Computed values

MgIrP (P21/c) / r²SCAN (remark: metallic, and in good metals electrons carry most of the heat) / Pugh's ductility index (B/G): 1.91 / longitudinal sound velocity: 4.78 km s⁻¹ / transverse wave speed c$_T$: 2.66 km s⁻¹ / average sound velocity: 2.96 km s⁻¹ / characteristic Debye temperature Θ: 354 K / κ$_L$,min: 0.91 W/(m·K)
Sc-Au-Al compound ScAuAl (Pnma) / r²SCAN (remark: metallic, and in good metals electrons carry most of the heat) / Pugh's ductility index (B/G): 2.32 / longitudinal sound velocity: 4.74 km s⁻¹ / transverse wave speed c$_T$: 2.48 km s⁻¹ / average sound velocity: 2.77 km s⁻¹ / characteristic Debye temperature Θ: 312 K / κ$_L$,min: 0.77 W/(m·K)
Y-Ni-Zn compound YNi$_5$Zn$_7$ (Imm2) / r²SCAN (remark: metallic, and in good metals electrons carry most of the heat) / Pugh's ductility index (B/G): 2.40 / longitudinal sound velocity: 5.08 km s⁻¹ / transverse wave speed c$_T$: 2.63 km s⁻¹ / average sound velocity: 2.94 km s⁻¹ / characteristic Debye temperature Θ: 369 K / κ$_L$,min: 1.0 W/(m·K)
CuAuSn2Se4 (Fmm2) / r2SCAN+rVV10 (remark: metallic, and in good metals electrons carry most of the heat) / Pugh's ductility index (B/G): 3.07 / longitudinal sound velocity: 2.72 km s⁻¹ / transverse wave speed c$_T$: 1.30 km s⁻¹ / average sound velocity: 1.46 km s⁻¹ / characteristic Debye temperature Θ: 150 K / κ$_L$,min: 0.35 W/(m·K)
Ni-Pt-Au compound NiPt$_4$Au (P4/mmm) / r²SCAN (remark: metallic, and in good metals electrons carry most of the heat) / Pugh's ductility index (B/G): 3.49 / longitudinal sound velocity: 4.11 km s⁻¹ / transverse wave speed c$_T$: 1.87 km s⁻¹ / average sound velocity: 2.11 km s⁻¹ / characteristic Debye temperature Θ: 255 K / κ$_L$,min: 0.72 W/(m·K)
BaCo2In9 (P6/mmm) / r²SCAN (remark: metallic, and in good metals electrons carry most of the heat) / Pugh's ductility index (B/G): 1.74 / longitudinal sound velocity: 3.85 km s⁻¹ / transverse wave speed c$_T$: 2.20 km s⁻¹ / average sound velocity: 2.44 km s⁻¹ / characteristic Debye temperature Θ: 254 K / κ$_L$,min: 0.56 W/(m·K)
Heusler InPd$_2$Gd / r²SCAN (remark: metallic, and in good metals electrons carry most of the heat) / Pugh's ductility index (B/G): 4.07 / longitudinal sound velocity: 3.77 km s⁻¹ / transverse wave speed c$_T$: 1.62 km s⁻¹ / average sound velocity: 1.83 km s⁻¹ / characteristic Debye temperature Θ: 202 K / κ$_L$,min: 0.54 W/(m·K)
GdPt2Si2 (P4/nmm) / r²SCAN (remark: metallic, and in good metals electrons carry most of the heat) / Pugh's ductility index (B/G): 3.60 / longitudinal sound velocity: 4.41 km s⁻¹ / transverse wave speed c$_T$: 1.99 km s⁻¹ / average sound velocity: 2.24 km s⁻¹ / characteristic Debye temperature Θ: 258 K / κ$_L$,min: 0.70 W/(m·K)
Sn$_2$SeS$_3$ (P$\bar{1}$) / r2SCAN+rVV10 / Pugh's ductility index (B/G): 1.61 / longitudinal sound velocity: 3.61 km s⁻¹ / transverse wave speed c$_T$: 2.10 km s⁻¹ / average sound velocity: 2.33 km s⁻¹ / characteristic Debye temperature Θ: 240 K / κ$_L$,min: 0.52 W/(m·K)
BaRh3In2 (P6/mmm) / r²SCAN (remark: metallic, and in good metals electrons carry most of the heat) / Pugh's ductility index (B/G): 2.01 / longitudinal sound velocity: 4.44 km s⁻¹ / transverse wave speed c$_T$: 2.43 km s⁻¹ / average sound velocity: 2.71 km s⁻¹ / characteristic Debye temperature Θ: 292 K / κ$_L$,min: 0.68 W/(m·K)
CoAsO$_4$ (I4$_1$md) / r2SCAN+U / Pugh's ductility index (B/G): 1.95 / longitudinal sound velocity: 8.22 km s⁻¹ / transverse wave speed c$_T$: 4.53 km s⁻¹ / average sound velocity: 5.05 km s⁻¹ / characteristic Debye temperature Θ: 725 K / κ$_L$,min: 2.2 W/(m·K)
strontium gallium germanide Sr$_3$Ga$_2$Ge$_2$ (Immm) / r²SCAN (remark: metallic, and in good metals electrons carry most of the heat) / Pugh's ductility index (B/G): 1.31 / longitudinal sound velocity: 4.39 km s⁻¹ / transverse wave speed c$_T$: 2.70 km s⁻¹ / average sound velocity: 2.98 km s⁻¹ / characteristic Debye temperature Θ: 295 K / κ$_L$,min: 0.60 W/(m·K)
strontium cobalt iridium oxide Sr$_3$CoIrO$_6$ (C2/c) / r2SCAN+U / Pugh's ductility index (B/G): 2.21 / longitudinal sound velocity: 5.28 km s⁻¹ / transverse wave speed c$_T$: 2.80 km s⁻¹ / average sound velocity: 3.13 km s⁻¹ / characteristic Debye temperature Θ: 391 K / κ$_L$,min: 1.1 W/(m·K)
C$_{24}$H$_{22}$Na$_2$O$_{12}$P$_4$ (P$\bar{1}$) / r2SCAN+rVV10 / Pugh's ductility index (B/G): 2.74 / longitudinal sound velocity: 4.84 km s⁻¹ / transverse wave speed c$_T$: 2.40 km s⁻¹ / average sound velocity: 2.69 km s⁻¹ / characteristic Debye temperature Θ: 376 K / κ$_L$,min: 1.2 W/(m·K)
Sc3AgAl3Si2 (P-62m) / r²SCAN (remark: metallic, and in good metals electrons carry most of the heat) / Pugh's ductility index (B/G): 1.78 / longitudinal sound velocity: 6.72 km s⁻¹ / transverse wave speed c$_T$: 3.81 km s⁻¹ / average sound velocity: 4.24 km s⁻¹ / characteristic Debye temperature Θ: 486 K / κ$_L$,min: 1.2 W/(m·K)
Y-Ag-Al compound Y$_3$AgAl$_3$ (C2/m) / r²SCAN (remark: metallic, and in good metals electrons carry most of the heat) / Pugh's ductility index (B/G): 1.76 / longitudinal sound velocity: 5.25 km s⁻¹ / transverse wave speed c$_T$: 2.98 km s⁻¹ / average sound velocity: 3.32 km s⁻¹ / characteristic Debye temperature Θ: 343 K / κ$_L$,min: 0.75 W/(m·K)